## Ti4NiPt3Ge4 [P-43m]
LDA results
remark: doubtful: it includes the strain energy of another functional's geometry
enthalpy of mixing ΔH_mix from the F-43m end members TiPtGe and TiNiGe: 14.72 meV/atom